* La4Au (space group No. 87): DFT (r2SCAN) formation energy -0.35 eV/atom
* full-Heusler ScPd2Sn: DFT (r2SCAN) formation energy -0.89 eV/atom